Calculations on WO(C6H6)* → WO* + C6H6* on W(110) with rev-vdW-DF2 yield a stretched W-C bond length in the TS geometry (bond breaking) of 3.34 Å, a ν_imag of the transition state (magnitude, slab frozen) of 99 cm^-1, a net atomic Bader charges summed over the adsorbate in the transition state of -1.52 e and a zero-point energy correction to the forward activation energy of -0.01 eV.